Simulation summary

transition-state theory on r2SCAN+rVV10 predicts that the reaction SiCl3* → SiCl2* + Cl* (decomposition of an adsorbed fragment; the group's Cl moves to a surface Si atom that is two bonds from its site, and its Si atom bonds to a surface Ge atom that is two bonds from its site) at the two atoms of one dimer (Si-SiCl3 and Si-Cl) on otherwise clean Si0.5Ge0.5(001)-2×1, strained to the lattice of Si (−2.0%) (2.36 nm² cell) (remark: this method missed its lab check on barriers; a state with two lone dangling bonds may have a lower, spin-polarized form; one random arrangement of the alloy; the reference surface relaxed to a lower form) has a log10 of the rate constant of crossing the barrier in s⁻¹ (400 °C) of 7.8, a log10 of the rate constant of crossing the barrier in s⁻¹ (600 °C) of 9.0, a log10 of the rate constant of crossing the barrier in s⁻¹ (800 °C) of 9.8 and a log10 of the rate constant of crossing the barrier in s⁻¹ (1000 °C) of 10.3.
transition-state theory on HSE06-D3(BJ)//r2SCAN+rVV10 with a ωB97M-V cluster correction predicts that the reaction O-H* + SiMe(OMe)3 → O-SiMe(OMe)2* + MeOH (first ligand exchange) on a-SiO2 surface with an areal OH density of 4.1 × 10¹⁴ cm⁻² (1.45 nm² surface cell) (remark: r2SCAN+rVV10 missed its lab check on barriers; one patch of a glass that a learned potential made) has a log10 of the rate constant of crossing the barrier in s⁻¹ (from the adsorbed state, 100 °C) of -5.5, a log10 of the rate constant of crossing the barrier in s⁻¹ (from the adsorbed state, 200 °C) of -1.8, a log10 of the rate constant of crossing the barrier in s⁻¹ (from the adsorbed state, 300 °C) of 0.6 and a log10 of the rate constant of crossing the barrier in s⁻¹ (from the adsorbed state, 400 °C) of 2.3.
transition-state theory on rev-vdW-DF2//r2SCAN+rVV10 gives the reaction SbH3(g) → SbH2* + H* (dissociative adsorption) at the two atoms of one dimer (bare Si and bare Si) on clean Si(001)-(2×1) (surface cell area 2.36 nm²) (remark: r2SCAN+rVV10 missed its lab check on barriers; a lower path may exist) a log10 of the rate constant of crossing the barrier in s⁻¹ (from the adsorbed state, 800 °C) of 10.5 and a log10 of the rate constant of crossing the barrier in s⁻¹ (from the adsorbed state, 1000 °C) of 10.8.